Calculated properties

| Compound | Symmetry | System | Theory | Remark | Result |
|---|---|---|---|---|---|
| monoclinic HfO2 | P21/c, No. 14 | interstitial N atom (N(i)), charge 0, spin 1/2, about C1 symmetry, nucleus: O with 3 Hf at 2.04 to 2.10 Å, 3.7 Å from the atom with the most spin | r2SCAN on HSE06 geometries | in a test radical the isotropic part was over 25% off the all-electron value | isotropic hyperfine parameter a for ¹⁷O -2.35 MHz; ¹⁷O axial hyperfine parameter b with A∥ = a + 2b -1.33 MHz |
| low quartz (SiO2) | - | P–H complex (P(Si)–H(i)), charge +1, spin 1/2, about C1 symmetry, nucleus: O with 2 Si at 1.61 to 1.63 Å, 2.85 Å from the atom with the most spin | DD-PBE0 on HSE06 geometries | this charge is never the stable one | isotropic hyperfine parameter a for ¹⁷O -5.25 MHz; ¹⁷O axial hyperfine parameter b with A∥ = a + 2b -1.98 MHz; ¹⁷O NQCC -5.26 MHz; Voronoi spin population of the atom 0.017 electrons |
| alpha-Al2O3 | R-3c, No. 167 | Al vacancy (V(Al)), charge +3, spin 2, about C1 symmetry, nucleus: O with 3 Al at 1.84 to 1.94 Å, 2.73 Å from the atom with the most spin | DD-PBE0 on HSE06 geometries | a lower, rearranged state exists; the state is in doubt; the ground state is unsure | isotropic hyperfine parameter a for ¹⁷O -14.4 MHz; ¹⁷O axial hyperfine parameter b with A∥ = a + 2b -29.0 MHz; ¹⁷O NQCC -11.6 MHz; Voronoi spin population of the atom 0.730 electrons |